formula; symmetry; system; theory; remark; result
reaction Ir(CH2CHCHCH2)(Cp)* + O* → Ir(Cp)* + CH2CHCHCH2O* on Ir(211); -; -; optB88-vdW//rev-vdW-DF2; "the same calculation in rev-vdW-DF2 missed its lab check; the barrier may be far too high, as the path may not begin at the reactant's lowest pose; only an estimate, as no saddle converged"; ETS − EIS, with the reactants adsorbed separately as the initial state 2.02 eV
S substituting for Al at the coincidence interface of Al3Sc(111) with two sheets of graphene; -; one solute atom in 0.87 nm², cells matched 3:16 at the surfaces, in-plane twist 30°, graphene strains 1.8% and 1.8%; RPBE+D4; "the same calculation in r2SCAN missed its lab check; an idealized interface, with no sites tried inside the graphene"; Rice-Wang change in work of separation per solute atom, solute on the Al3Sc fracture surface (negative if embrittling) 0.03 eV
the gas-phase dissociative electron attachment e⁻ + Hnacnac → CH3NC(CH3)CHC(CH3)NH + CH3⁻; -; parent molecule: N,N'-dimethyl-2,4-pentanediimine (enamine); PBE0-D3(BJ)//ωB97X-D3(BJ); not checked against measurements; thermochemical onset at 0 K 3.20 eV
polar orthorhombic (Pca21) HfO2; -; in-plane lattice fixed to the polar phase's (111) plane at +3% biaxial strain, most stable orientation of this phase; DFT (PBEsol); not checked against measurements; ΔE relative to the polar Pca2_1 film 0.0 meV per formula unit
zircon-type hafnium silicate; -; vacant oxygen site, charge -3, spin 1/2, about Cs symmetry, nucleus: Si with 3 O at 1.77 to 1.78 Å and 1 Hf at 2.53 Å, 2.53 Å from the atom with the most spin; DD-PBE0 on HSE06 geometries; "the state is in doubt; the isotropic part lacks core polarization"; "²⁹Si a_iso 41.5 MHz; axial component b of the ²⁹Si hyperfine tensor (A∥ = a + 2b) -16.9 MHz"
beta-gallium(III) oxide; C2/m, No. 12; carbon atom occupying a gallium lattice site, tetrahedral Ga site, charge +1, C relaxed off the site, no free-carrier scattering, 1e20 defects/cm³, axes b < c < a; HSE06 (partly with r2SCAN force constants) + T-matrix and Boltzmann transport; "the same calculation in r2SCAN missed its lab check on dopants that give free carriers; the defect's scattering is probably a little low"; "lattice contribution to the thermal conductivity parallel to a at room temperature 10.0 W/(m·K); phonon thermal conductivity in the b direction at room temperature 15.7 W/(m·K); lattice contribution to the thermal conductivity normal to both the a and b axes at room temperature 13.7 W/(m·K)"
bare Si(100), with buckled dimers (p(2×2)); -; reaction AlMe3 → AlMe2* + Me* (dissociative adsorption), computational cell spanning 1.18 nm^2; HSE06-D3(BJ)//r2SCAN+rVV10; not checked against measurements; "ΔE from reactants at infinite separation to product -2.85 eV; reaction energy (from the separated reactants to the product, at the best site found) -2.89 eV"
ordered Ge0.25Si0.75; P-4m2, No. 115; tantalum interstitial, alloy with an ordered atomic arrangement; HSE06 hybrid DFT; "a lower state may be missing; spin-orbit coupling matters here, and is left out; less sure for a partly filled d or f shell; this method missed its lab check"; "(0/+1) defect level above the top of the valence band 0.50 eV; (0/+1) defect level below the bottom of the conduction band 0.42 eV"
O3 on dried a-SiO2, free OH density 1.4 × 10¹⁴ cm⁻², with strained, exposed Si; -; coverage 0.69 × 10¹⁴ cm⁻², molecular state; r2SCAN+rVV10; "one small patch, and a learned potential made the glass; the surface is metastable, as it has a lower form"; "substrate deformation energy E_def,sub 1.43 eV; molecular deformation energy on adsorption 0.51 eV; ΔE_int of the deformed adsorbate and slab -2.66 eV; adsorption energy contribution from nonlocal vdW correlation -0.15 eV; change in zero-point energy upon adsorption 0.05 eV; harmonic wavenumber of the highest-frequency adsorbate mode 1281 cm^-1"
As dangling bond (backed by two Ga and one As) near the interface of Al2O3 on As-terminated GaAs(001); -; 1.2 Å into the GaAs from interface 1, the upper As-terminated (001) face of GaAs against Al2O3, total charge 0, reaction: As• + H2 → As-H + H; HISS + transition-state theory with a kT/h prefactor; "one path at one site in one model; the dangling bond's spin starts on another atom; a route with other bond changes is lower; the released atom ends up bonded, not free; not checked against measurements"; "base-10 logarithm of the zero-point-corrected forward rate in s⁻¹ at 125 °C 4.6; base-10 logarithm of the zero-point-corrected forward rate in s⁻¹ at 400 °C 8.2; log10(k_rev/s⁻¹) with zero-point energy correction at 125 °C 4.9; log10(k_rev/s⁻¹) with zero-point energy correction at 400 °C 8.4"
vacancy-compensated Mg-doped Pca2₁ HfO2, Mg on 3.12% of cation sites and vacancies on 1.56% of O sites; -; (001) thin film, in-plane biaxial strain +3%, one Hf31MgO63 quasirandom supercell, homogeneous ferroelectric switching along the Pbcm path in which O²⁻ penetrates the cation planes; r2SCAN+rVV10; "this method missed its lab check; real films switch at far lower fields"; "intrinsic coercive field from the maximum slope of the switching path, forward 16.5 MV/cm; intrinsic coercive field for backward switching, from the steepest slope of the energy path 16.5 MV/cm"
Pd3Pb2Te2; Pmmn, No. 59; r2SCAN-relaxed structure, a < c < b; LAK; -; "ballistic conductance per unit area across the (001) plane 0.155 ×10¹⁵ S/m²; ballistic conductance per unit area across the (100) plane 0.230 ×10¹⁵ S/m²; ballistic conductance per unit area across the (010) plane 0.230 ×10¹⁵ S/m²; ballistic conductance per unit area across the (110) plane 0.237 ×10¹⁵ S/m²; ballistic conductance per unit area across the (101) plane 0.203 ×10¹⁵ S/m²; ballistic conductance per unit area across the (011) plane 0.205 ×10¹⁵ S/m²"